First-principles data

compound  symmetry  system  method  remark  electron effective mass m* [m_e]
ScIn3O6  P-3m1  -  PBEsol  -  0.24
BiSb3S6  -  sheet, +1% uniaxial strain in its plane, at right angles to a shortest lattice vector  PBE  -  0.54
InCrBr3  P21/c  -  PBEsol  doubtful: the gap is so narrow that the bands may be inverted  1.03
TaSbO5  Cmmm  -  PBE  -  0.26